Simulation summary

Compound; Symmetry; Method; Result
Ca2YTcO6; P2_1/c, #14; DFT (r2SCAN); "mh* (∥ b) 2.9 mₑ; mh* (9° from a) 4.5 mₑ; mh at 9° to the (001) plane normal 7.0 mₑ"
AgBi2InSe5; Cmc2_1, #36; r2SCAN+rVV10; "hole effective mass along the a axis 0.33 mₑ; mh* (∥ b) 2.8 mₑ; effective mass of holes in the c direction 4.2 mₑ"
Gd2Hf2O7; C2/m, #12; DFT (r2SCAN); "m*h (6° off [10−1]) 0.97 mₑ; mh* (∥ b) 4.5 mₑ; m*h (7° off [101]) 8.3 mₑ"
GaCrAsO6; P42nm; r2SCAN+U; "hole effective mass mh* in the (001) plane 2.1 mₑ; effective mass of holes in the c direction 2.8 mₑ"
CuMg2V2O8; P2_1/c, #14; DFT (r2SCAN); "m*h (12° off [10−1]) 2.6 mₑ; m*h (8° off [101]) 5.8 mₑ; mh* (∥ b) 37 mₑ"
LiCu2AsSe4; I-42m, #121; DFT (r2SCAN); "hole effective mass mh* in the (001) plane 0.67 mₑ; effective mass of holes in the c direction 0.63 mₑ"
C10H10N4; P-1; r2SCAN+rVV10; "effective mass of holes at 23° to the ac-plane normal 10 mₑ; m*h (17° off [011]) 16 mₑ; mh* (25° from a) 30 mₑ"
CaY2Se4; P2/m, #10; r2SCAN+rVV10; "m*h (14° off [101]) 0.65 mₑ; m*h (13° off [10−1]) 1.1 mₑ; mh* (∥ b) 1.8 mₑ"
A-type Gd2O3; -; DFT (r2SCAN); "hole effective mass mh* in the (001) plane 2.7 mₑ; effective mass of holes in the c direction 1.2 mₑ"
OsBeSi; I4mm; DFT (r2SCAN); "hole effective mass mh* in the (001) plane 0.47 mₑ; effective mass of holes in the c direction 0.18 mₑ"
CsYMnBr6; P312, #149; r2SCAN+U+rVV10; "hole effective mass mh* in the (001) plane 6.4 mₑ; effective mass of holes in the c direction 12 mₑ"
Sr6Fe(CN2)2N3; P2_12_12, #18; DFT (r2SCAN); effective mass of holes in the c direction 0.91 mₑ
VOF2; C2, #5; r2SCAN+U; effective mass of holes at 2° to the bc-plane normal 8.2 mₑ
Mg2CoWO6; P2_1/c, #14; r2SCAN+U; "hole mass 11° off the c-axis 9.6 mₑ; mh* (∥ b) 16 mₑ; effective mass of holes at 11° to the bc-plane normal 25 mₑ"
C4H8O2S2; P2_1/c, #14; r2SCAN+rVV10; "mh* (∥ b) 3.6 mₑ; hole effective mass along [10−1] 3.9 mₑ; m*h (22° off [101]) 7.7 mₑ"
AgN2Br; Amm2; r2SCAN+rVV10; "effective mass of holes in the c direction 0.35 mₑ; mh* (∥ b) 0.82 mₑ"